{"formula": "4H-SiC", "sg": "P63mc", "case": "P on C's site next to vanadium (V, which isn't a vacancy) on Si's site, 4H polytype, charge 0, spin 1, on the quasi-cubic site of C and the quasi-cubic site of Si, about C3v symmetry, nucleus: Si with 3 C at 1.86 to 1.88 Å and 1 P at 2.15 Å, 3.72 Å from the atom with the most spin, mean of 3 alike", "xc": "DD-PBE0 on HSE06 geometries", "net spin on the atom (in its Voronoi cell) [electrons]": 0.013}
{"formula": "monoclinic HfO2", "case": "pair made of a La dopant on a Hf site and a Cu interstitial defect (La_Hf–Cu_i), charge -1, spin 1/2, about C1 symmetry, nucleus: Cu with 3 O at 1.94 to 2.23 Å and 4 Hf at 2.59 to 2.77 Å, part of the defect and with the most spin", "xc": "r2SCAN on HSE06 geometries", "remark": "this charge is never the stable one", "net spin on the atom (in its Voronoi cell) [electrons]": 0.273}